[ωB97M-V//r²SCAN+rVV10] (10-14) CoCl2 surface, reaction Co(hfac)* + Cl* → Co vacancy + CoCl(hfac)(g) at a top Co atom (originally bonded to 5 Cl), 1.49 nm² cell (remark: not checked against measurements): desorption energy of the etch product = 2.50 eV
[rev-vdW-DF2//r²SCAN+rVV10] adsorbate-free amorphous HfO2, reaction Hf(tfac)4* + 4 H* (on O) → Hf vacancy holding 4 H + Hf(tfac)4(g) (tfac = trifluoroacetylacetonate) at a top Hf atom (originally bonded to 5 O), 1.19 nm² cell (remark: not checked against measurements; a state may be metastable; crowded by its periodic images; one patch of a glass that a learned potential made): desorption energy of the etch product = 1.86 eV
[rev-vdW-DF2//r²SCAN+rVV10] (0001) LaF3 surface, reaction La(NMe2)* + 2 F* → La vacancy + LaF2(NMe2)(g) at a top La atom (originally bonded to 9 F), 1.33 nm² cell (remark: not checked against measurements): desorption energy of the etch product = 5.03 eV
[rev-vdW-DF2//r²SCAN+rVV10] (010) YF3 surface, reaction Y(NMe2)* + 2 F* → Y vacancy + YF2(NMe2)(g) at a top Y atom (originally bonded to 8 F), 1.66 nm² cell (remark: not checked against measurements): desorption energy of the etch product = 5.51 eV
[HSE06-D3(BJ)//r²SCAN+rVV10] (110) ZnF2 surface, reaction ZnH2* → Zn vacancy + ZnH2(g) at a top Zn atom (originally bonded to 5 F), 1.65 nm² cell (remark: not checked against measurements; a state may be metastable): desorption energy of the etch product = 1.98 eV
[HSE06-D3(BJ)//r²SCAN+rVV10] (100) HfF4 surface, reaction Hf(PEt3)* + 4 F* → Hf vacancy + HfF4(PEt3)(g) at a top Hf atom (originally bonded to 6 F), 1.52 nm² cell (remark: not checked against measurements): desorption energy of the etch product = 4.21 eV
[HSE06-D3(BJ)//r²SCAN+rVV10] ScF3(100), fivefold site, reaction Sc(C2H5)* + 2 F* → Sc vacancy + ScF2(C2H5)(g) at a top Sc atom (originally bonded to 5 F), 1.62 nm² cell (remark: not checked against measurements; the vacancy's form may be peculiar to r2SCAN+rVV10): desorption energy of the etch product = 5.44 eV
[r²SCAN+rVV10] (100) HfF4 surface, reaction Hf(acac)4* → Hf vacancy + Hf(acac)4(g) at a top Hf atom (originally bonded to 6 F), 1.52 nm² cell (remark: not checked against measurements; a state may be metastable; crowded by its periodic images): desorption energy of the etch product = 3.71 eV
[ωB97M-V//r²SCAN+rVV10] bare (10-10) surface of wurtzite ZnO, reaction ZnCl2(CO)* + 2 H* (on O) → Zn vacancy holding 2 H + ZnCl2(CO)(g) at a top Zn atom (originally bonded to 3 O), 1.34 nm² cell (remark: not checked against measurements; a state may be metastable): desorption energy of the etch product = 3.13 eV
[ωB97M-V//r²SCAN+rVV10] β-ZrF4(-111), reaction Zr(C2H5)* + 3 F* → Zr vacancy + ZrF3(C2H5)(g) at a top Zr atom (originally bonded to 6 F), 1.80 nm² cell (remark: not checked against measurements): desorption energy of the etch product = 2.80 eV
[r²SCAN+rVV10] SnF4(001), reaction Sn(HCOO)* + 3 F* → Sn vacancy + SnF3(HCOO)(g) at a top Sn atom (originally bonded to 6 F), 1.65 nm² cell (remark: not checked against measurements): desorption energy of the etch product = 4.32 eV
[rev-vdW-DF2//r²SCAN+rVV10] (001) CuCl2 surface, reaction CuI2* → Cu vacancy + CuI2(g) at a top Cu atom (originally bonded to 4 Cl), 1.67 nm² cell (remark: not checked against measurements; a lower magnetic state may exist; its electronic state is in doubt): desorption energy of the etch product = 3.68 eV
[RPBE//r²SCAN+rVV10] surface-fluorinated α-Al2O3(0001), 15.3 F nm⁻², reaction Al(acac)2* + F* → Al vacancy + AlF(acac)2(g) at a top Al atom (originally bonded to 3 O and 3 F), 1.37 nm² cell (remark: not checked against measurements; a state may be metastable): desorption energy of the etch product = 0.06 eV
[HSE06-D3(BJ)//r²SCAN+rVV10] (10-14) NiCl2 surface, reaction Ni(PMe3)2* + 2 Cl* → Ni vacancy + NiCl2(PMe3)2(g) at a top Ni atom (originally bonded to 5 Cl), 1.44 nm² cell (remark: not checked against measurements; another spin state is close in energy): desorption energy of the etch product = 1.95 eV
[RPBE//r²SCAN+rVV10] fluorinated anatase TiO2 (101) slab with 10.3 F atoms per square nanometre, reaction Ti* + 4 F* → Ti vacancy + TiF4(g) at a top Ti atom (originally bonded to 4 O and 2 F), 1.16 nm² cell (remark: not checked against measurements): desorption energy of the etch product = 1.17 eV
[HSE06-D3(BJ)//r²SCAN+rVV10] (10-14) MgCl2 surface, reaction Mg(CH3CN)2* + 2 Cl* → Mg vacancy + MgCl2(CH3CN)2(g) at a top Mg atom (originally bonded to 5 Cl), 1.56 nm² cell (remark: not checked against measurements; a state may be metastable): desorption energy of the etch product = 3.06 eV
[rev-vdW-DF2//r²SCAN+rVV10] fluorinated monoclinic HfO2(-111), with 18.3 F per nm², reaction Hf(HCOO)3* + F* → Hf vacancy + HfF(HCOO)3(g) at a top Hf atom (originally bonded to already come out onto the surface, 6.3 Å from its site, and has 6 F), in a rebuilt form of the surface, 1.31 nm² cell (remark: not checked against measurements; the surface has many rebuilt forms, and lower ones may exist; the surface is metastable, as it has a lower form): desorption energy of the etch product = 3.19 eV
[r²SCAN+rVV10] (0001) surface of ruthenium with one adatom, reaction Ru(acac)* → Ru(acac)(g) at the added Ru atom (originally bonded to 3 Ru), 1.57 nm² cell (remark: not checked against measurements; another spin state is close in energy; its electronic state is in doubt): desorption energy of the etch product = 5.34 eV
[ωB97M-V//r²SCAN+rVV10] α-AlF3(01-12) + 1 AlF3, reaction AlBr3* → AlBr3(g) at the added Al atom (originally bonded to 5 F), 1.92 nm² cell (remark: not checked against measurements; a state may be metastable): desorption energy of the etch product = 2.76 eV
[RPBE//r²SCAN+rVV10] bixbyite-structure In2O3(111) fluorinated to 3.4 F per nm², reaction In(CH3)3* → In vacancy + In(CH3)3(g) at a top In atom (originally bonded to 3 O and 3 F), 1.78 nm² cell (remark: not checked against measurements; a state may be metastable): desorption energy of the etch product = 0.27 eV
[ωB97M-V//r²SCAN+rVV10] amorphous AlOF, reaction AlBr* + 2 F* → Al vacancy + AlF2Br(g) at a top Al atom (originally bonded to 4 F and 2 O), in a rebuilt form of the surface, 1.39 nm² cell (remark: not checked against measurements; one site of one small amorphous model): desorption energy of the etch product = 5.45 eV
[ωB97M-V//r²SCAN+rVV10] (01-12) InF3 surface, reaction In(hfac)2* + F* → In vacancy + InF(hfac)2(g) at a top In atom (originally bonded to 6 F), 1.17 nm² cell (remark: not checked against measurements; a state may be metastable; crowded by its periodic images): desorption energy of the etch product = 3.58 eV
[r²SCAN+rVV10] fluorinated (-111)-oriented slab of monoclinic ZrO2 with 18.0 × 10¹⁴ fluorine atoms per cm², reaction Zr(PMe3)* + 4 F* → Zr vacancy + ZrF4(PMe3)(g) at a top Zr atom (originally bonded to already come out onto the surface, 6.4 Å from its site, and has 6 F), in a rebuilt form of the surface, 1.33 nm² cell (remark: not checked against measurements; a state may be metastable; the surface has many rebuilt forms, and lower ones may exist; the surface is metastable, as it has a lower form): desorption energy of the etch product = 2.99 eV
[r²SCAN+rVV10] clean Y2O3(111) slab with the bixbyite structure, reaction YCl3(TMEDA)* + 3 H* (on O) → Y vacancy holding 3 H + YCl3(TMEDA)(g) (TMEDA = tetramethylethylenediamine) at a top Y atom (originally bonded to 5 O), 1.94 nm² cell (remark: not checked against measurements; a state may be metastable): desorption energy of the etch product = 4.49 eV